zinc-blende CdTe in F-43m, Na on Cd's site next to interstitial H, charge 0 by r²SCAN (remark: such values missed their lab check, which had only other elements) → initial-state Te 3d binding-energy shift from the perfect crystal (mean over 3 atoms 2.8 Å from the defect's centre) -0.45 eV, initial-state Te 3d binding-energy shift from the perfect crystal (one atom 3.3 Å from the defect's centre) 0.62 eV, initial-state Cd 3d binding-energy shift from the perfect crystal (mean over 3 atoms 4.5 Å from the defect's centre) 0.01 eV, initial-state Cd 3d binding-energy shift from the perfect crystal (mean over 2 atoms 4.7 Å from the defect's centre) -0.10 eV, initial-state Cd 3d binding-energy shift from the perfect crystal (mean over 3 atoms 4.9 Å from the defect's centre) 0.12 eV, initial-state Te 3d binding-energy shift from the perfect crystal (mean over 3 atoms 5.1 Å from the defect's centre) 0.00 eV